DFT results

Co3PtPd8Ni4 (R3m) / DFT-PBEsol / net spin moment: 0.7 μ_B/atom
hexagonal Ca3Ni7C2 (P63/mmc, #194) / DFT-PBE / net spin moment: 0.0 μ_B/atom
MnPS3 (C2/m), +0.8% biaxial strain in the (001) plane / DFT-HSE06 / net spin moment: 0.0 μ_B/atom
Mn3PtO (P-4m2) / TPSS (remark: doubtful) / net spin moment: 0.0 μ_B/atom
cubic ordered SrW0.5Mo0.5O3 (Fm-3m, #225) / DFT-PBEsol / net spin moment: 0.0 μ_B/atom
tetragonal MnPdPt2 (P4mm, #99) / DFT-r2SCAN / net spin moment: 1.0 μ_B/atom
tetragonal cesium tetrachlorochromate(II) (Cs2CrCl4) (I4/mmm, #139) / SCAN / net spin moment: 0.6 μ_B/atom
hexagonal NbMnGe (P-62m, #189) / LAK / net spin moment: 1.0 μ_B/atom
rhombohedral Tl2NiC2O6 (R-3, #148) / PBE+U / net spin moment: 0.2 μ_B/atom
gupeiite (triiron silicide) / DFT-PBEsol / net spin moment: 1.2 μ_B/atom; vs measured: saturation moment per atom 1.2 μB (DO3, extrapolated to 0 K)
tetragonal FeNi3 (P4/mmm, #123) / DFT-r2SCAN / net spin moment: 1.2 μ_B/atom; vs measured: FeNi3 (Cu3Au type, Pm-3m): saturation moment per atom 1.2 μB (ordered, approximate)
rhombohedral Li2CoMn3O8 (R-3m, #166) / RPBE / net spin moment: 0.6 μ_B/atom
VCuCl2F (C2/m), at 6 GPa / revTPSS / net spin moment: 0.0 μ_B/atom
cubic BaMn7O12 (Im-3, #204) / DFT-r2SCAN / net spin moment: 1.3 μ_B/atom
triclinic ScNi2O4 (P-1, #2) / PBE+U / net spin moment: 0.1 μ_B/atom
tetragonal VMnZn6 (P4/mmm, #123), -0.8% biaxial strain in the (001) plane / DFT-PBEsol (remark: doubtful) / net spin moment: 0.2 μ_B/atom